First-principles data

* N diffusion along the [1$\bar{2}$10] symmetric tilt boundary with a (10$\bar{1}$3) boundary plane in hcp Ru: PBEsol (remark: the same calculation in r2SCAN missed its lab check) Arrhenius activation energy for diffusion along [1$\bar{2}$10], including any point-defect formation term 1.42 eV, Arrhenius activation energy for diffusion along [30$\bar{3}$$\bar{2}$], including any point-defect formation term 2.28 eV, activation energy difference relative to bulk diffusion, along the easiest direction 0.36 eV, Q$_{gb}$,min − Q$_{bulk}$ + E$_{seg}$ -0.98 eV